Calculated properties

At the DFT-r2SCAN level, hexagonal Bi$_{2}$ZnZr$_{6}$ [P-62m, No. 189] shows an average DOS within approximately ±0.4 eV of the Fermi level of 0.606 states/eV per atom.
At the r2SCAN+SOC level, a neutral Sb-on-S antisite defect in monoclinic Sc$_{4}$Sb$_{2}$PS [P2/m, No. 10] (32-atom simulation cell) shows an average DOS within approximately ±0.4 eV of the Fermi level of 0.294 states/eV per atom.
According to MS1, a neutral Pd self-interstitial in hexagonal Pd$_{2}$YSi [P6$_{3}$/mmc, No. 194] (32-atom simulation cell) has an average DOS within approximately ±0.4 eV of the Fermi level of 0.474 states/eV per atom.
At the DFT-HSE06 level, a neutral vacant Sb site (next to 10 Ti) in monoclinic AuTi$_{10}$Sb$_{5}$ [C2, No. 5] (32-atom simulation cell) shows an average DOS within approximately ±0.4 eV of the Fermi level of 0.574 states/eV per atom.
According to DFT-PBEsol, Zr substituting for Y in YCu4 [Fmmm] (1 in 6) has an average DOS within approximately ±0.4 eV of the Fermi level of 0.465 states/eV per atom.
According to DFT-HSE06, a neutral Nb-on-Mo antisite defect in orthorhombic Mo$_{2}$NbSi$_{6}$ [C222, No. 21] (36-atom simulation cell) has an average DOS within approximately ±0.4 eV of the Fermi level of 0.217 states/eV per atom.
At the DFT-PBEsol level, a neutral vacant Sc site (10-fold site) in monoclinic CoSc$_{2}$Si$_{2}$ [C2/m, No. 12] (30-atom simulation cell) shows an average DOS within approximately ±0.4 eV of the Fermi level of 0.683 states/eV per atom.
At the DFT-HSE06 level, Ni substituting for Mn (site 2 of 2) in Mn6GaGe [P-6m2] (1 in 18) shows an average DOS within approximately ±0.4 eV of the Fermi level of 0.397 states/eV per atom, an electron spin polarization in an energy window around E$_{F}$ of -27.61 %, a cell spin magnetic moment of 58.06 μ_B and a max. atomic spin moment m$_{s}$ of 3.554 μ_B.
At the DFT-HSE06 level, a Sn-for-Zn substitution in rhombohedral GaZnRu$_{2}$Sc$_{4}$ [R-3m, No. 166] (1 out of 4) shows an average DOS within approximately ±0.4 eV of the Fermi level of 0.417 states/eV per atom.
According to HSE06+D3(BJ), a S-for-Te substitution (site 3 of 3) in triclinic In$_{2}$Sb$_{2}$Se$_{3}$Te$_{3}$ [P1, No. 1] (1 out of 9) (remark: doubtful: the cells may differ in a second way, such as a distortion that only some of them made, so their differences needn't come from the stated change) has an average DOS within approximately ±0.4 eV of the Fermi level of 0.062 states/eV per atom.
At the DFT-PBEsol level, a neutral Pd-on-Cu antisite defect (next to 3 Cu and 9 Pd) in triclinic InCu$_{4}$Pd$_{7}$ [P-1, No. 2] (24-atom simulation cell) (remark: doubtful: the average over energy may be far from the value at the Fermi level itself, and can even change the other way) shows an average DOS within approximately ±0.4 eV of the Fermi level of 0.746 states/eV per atom.
According to GFN1-xTB (tight binding), an I-for-Br substitution in triclinic Ag$_{3}$Br$_{2}$Cl$_{2}$ [P-1, No. 2] (1 out of 10) has an average DOS within approximately ±0.4 eV of the Fermi level of 0.384 states/eV per atom.
At the vdW-DF level, CoCu2Al3 [P3m1] shows an average DOS within approximately ±0.4 eV of the Fermi level of 0.486 states/eV per atom, an electron spin polarization in an energy window around E$_{F}$ of -14.84 % and a max. atomic spin moment m$_{s}$ of 0.618 μ_B.
According to DFT-r2SCAN, an Ag-for-Sn substitution in fluorite-type Sn$_{2}$Pt (1 out of 16) has an average DOS within approximately ±0.4 eV of the Fermi level of 0.318 states/eV per atom.
According to DFT (LDA), As substituting for Sn (8-fold site) in Y2Sc4Sn3O2 [I4/mmm] (1 in 9) has an average DOS within approximately ±0.4 eV of the Fermi level of 0.561 states/eV per atom.
At the DFT (LDA) level, Bi1 Cu2 Ge1 Hf2 Sb1 Si1 [I2_12_12_1] shows an average DOS within approximately ±0.4 eV of the Fermi level of 0.277 states/eV per atom.
At the r2SCAN+rVV10 level, orthorhombic Ga$_{4}$InPt$_{3}$La$_{2}$ [C222, No. 21] shows an average DOS within approximately ±0.4 eV of the Fermi level of 0.523 states/eV per atom.
According to DFT-HSE06, a W-for-Ti substitution in L12 Al$_{3}$Ti (6.25% W doping) has an average DOS within approximately ±0.4 eV of the Fermi level of 0.438 states/eV per atom.
According to DFT-PBEsol, a neutral Fe vacancy in BaMnFeAs2 [I-4m2] (25-atom cell) (remark: doubtful) has an average DOS within approximately ±0.4 eV of the Fermi level of 0.638 states/eV per atom, an electron spin polarization in an energy window around E$_{F}$ of 15.87 %, a cell spin magnetic moment of 6.878 μ_B and a max. atomic spin moment m$_{s}$ of 2.828 μ_B.
At the HISS level, BaAg2Al2 [P4/nmm] shows an average DOS within approximately ±0.4 eV of the Fermi level of 0.504 states/eV per atom.
At the OFR2 level, an I-for-Te substitution (6-fold site) in hexagonal Sb$_{2}$Te (1 out of 12) shows an average DOS within approximately ±0.4 eV of the Fermi level of 0.341 states/eV per atom.
According to DFT (LDA), triclinic InLa$_{4}$Cl$_{5}$ [P-1, No. 2] has an average DOS within approximately ±0.4 eV of the Fermi level of 0.478 states/eV per atom.
At the DFT-HSE06 level, A15 AuTa$_{3}$ [Pm-3n, No. 223] shows an average DOS within approximately ±0.4 eV of the Fermi level of 0.906 states/eV per atom.
At the DFT-r2SCAN level, a neutral vacant O site (site 2 of 2) in tetragonal RhIrLa$_{2}$P$_{2}$O$_{2}$ [P-4m2, No. 115] (32-atom simulation cell) shows an average DOS within approximately ±0.4 eV of the Fermi level of 0.468 states/eV per atom.
According to DFT-PBEsol, Zr2Fe8SiGe3 [Amm2] has an average DOS within approximately ±0.4 eV of the Fermi level of 0.928 states/eV per atom, an electron spin polarization in an energy window around E$_{F}$ of -0.45 %, a Voigt–Reuss–Hill shear modulus of 95.40 GPa, an isotropic Young's modulus in the Voigt–Reuss–Hill (VRH) scheme of 247.6 GPa, an ω$_{max}$(Γ) of the simulation cell of 441.5 cm⁻¹ and a max. atomic spin moment m$_{s}$ of 1.038 μ_B.
According to HISS, an As-for-S substitution (site 6 of 6) in trigonal SnNbS$_{3}$Se [P3m1, No. 156] (1 out of 18) has an average DOS within approximately ±0.4 eV of the Fermi level of 0.275 states/eV per atom.
At the DFT-HSE06 level, Ca2RhAgN [P4/mmm] shows an average DOS within approximately ±0.4 eV of the Fermi level of 0.314 states/eV per atom.
At the DFT-HSE06 level, a neutral vacant Rh site in tetragonal InRh$_{4}$TiMg$_{2}$ [P4/mmm, No. 123] (32-atom simulation cell) shows an average DOS within approximately ±0.4 eV of the Fermi level of 0.215 states/eV per atom.
According to DFT-r2SCAN, a vanadium-for-Sc substitution (3-fold site) in hexagonal InSc$_{4}$N$_{3}$ [P6$_{3}$/mmc, No. 194] (1 out of 24) has an average DOS within approximately ±0.4 eV of the Fermi level of 0.274 states/eV per atom.
At the DFT-r2SCAN level, a N-for-O substitution (site 4 of 8) in monoclinic Ti$_{4}$LaCa$_{3}$O$_{12}$ [Pm, No. 6] (1 out of 24) shows an average DOS within approximately ±0.4 eV of the Fermi level of 0.167 states/eV per atom.
According to r2SCAN+SOC, tetragonal CuAg$_{3}$La$_{4}$ [P4/mmm, No. 123] has an average DOS within approximately ±0.4 eV of the Fermi level of 0.966 states/eV per atom.
At the DFT (LDA) level, monoclinic VMo$_{3}$S$_{6}$Se$_{2}$ [Cm, No. 8] shows an average DOS within approximately ±0.4 eV of the Fermi level of 0.346 states/eV per atom.